Computed values

## RbBaInI4 (I212121)
r2SCAN+rVV10 results
magnetic moment per atom: 0.0 μ_B/atom

## Sr₄IrPt₃ (P6₃/mmc)
r2SCAN+rVV10 results
magnetic moment per atom: 0.0 μ_B/atom

## cesium zirconium iodide (P6₃mc)
r2SCAN+rVV10 results
magnetic moment per atom: 0.0 μ_B/atom

## La₃Sb₂Te (Immm)
r2SCAN+rVV10 results
magnetic moment per atom: 0.0 μ_B/atom

## Bi₂HgTe₂Se₂ (R3̄m)
optB88-vdW results
magnetic moment per atom: 0.0 μ_B/atom

## Na₂Sb(AsF₆)F₆ (P312)
DFT (r2SCAN) results
magnetic moment per atom: 0.0 μ_B/atom

## LaTaO4 (Cmc21)
DFT (r2SCAN) results
magnetic moment per atom: 0.0 μ_B/atom

## Y₃NiPt (R3)
DFT (r2SCAN) results
magnetic moment per atom: 0.0 μ_B/atom

## ScInPb₂ (P4/mmm)
r2SCAN+rVV10 results
magnetic moment per atom: 0.0 μ_B/atom

## PdBe₅ (F4̄3m)
r2SCAN+rVV10 results
magnetic moment per atom: 0.0 μ_B/atom

## Tl₂SbF₅ (I4mm)
vdW-DF-cx results
magnetic moment per atom: 0.0 μ_B/atom

## Ta4ReP5 (I4/m)
DFT (r2SCAN) results
magnetic moment per atom: 0.0 μ_B/atom

## Na₆SnO₅ (I4mm)
hybrid DFT (HSE06) results
magnetic moment per atom: 0.0 μ_B/atom

## LaRhH₃ (P2₁/m)
DFT (r2SCAN) results
magnetic moment per atom: 0.0 μ_B/atom

## KYOsH6 (F-43m)
DFT (r2SCAN) results
magnetic moment per atom: 0.0 μ_B/atom

## β-LiAl (Fd-3m)
DFT (r2SCAN) results
magnetic moment per atom: 0.0 μ_B/atom

## CsPt₃Pb₃Bi (R3̄m)
DFT (r2SCAN) results
magnetic moment per atom: 0.0 μ_B/atom

## Sr₂Sb₂O₂Se₃ (C2/c)
r2SCAN+rVV10 results
magnetic moment per atom: 0.0 μ_B/atom

## sodium peroxide (P6/m)
r2SCAN+rVV10 results
magnetic moment per atom: 0.0 μ_B/atom

## ordered Na₀.₅Li₀.₅RaF₃ (P4/mmm)
r2SCAN+rVV10 results
magnetic moment per atom: 0.0 μ_B/atom

## B2 cesium iodide
r2SCAN+rVV10 results
magnetic moment per atom: 0.0 μ_B/atom

## CaBi₂Br₂ (R3̄m)
r2SCAN+rVV10 results
magnetic moment per atom: 0.0 μ_B/atom

## NbO₂I (Ama2)
rev-vdW-DF2 results
magnetic moment per atom: 0.0 μ_B/atom

## HIO (Pnma)
r2SCAN+rVV10 results
magnetic moment per atom: 0.0 μ_B/atom

## K2NaFeF6 (Fm-3m)
r2SCAN+U results
magnetic moment per atom: 0.0 μ_B/atom

## LiBCl₄ (I4̄)
DFT (PBEsol) results
magnetic moment per atom: 0.0 μ_B/atom

## Ti₂B (Cmcm)
DFT (r2SCAN) results
magnetic moment per atom: 0.0 μ_B/atom

## LaGeI (P3̄m1)
DFT (LDA) results
magnetic moment per atom: 0.0 μ_B/atom

## actinium iodide (P6₃/m)
r2SCAN+rVV10 results
magnetic moment per atom: 0.0 μ_B/atom

## SrZnSn2O6 (R3)
DFT (r2SCAN) results
magnetic moment per atom: 0.0 μ_B/atom

## TlNiTiTe₃ (P2₁/m)
r2SCAN+rVV10 results
magnetic moment per atom: 0.0 μ_B/atom

## Rb₂LiInI₆ (Fm3̄m)
r2SCAN+rVV10 results
magnetic moment per atom: 0.0 μ_B/atom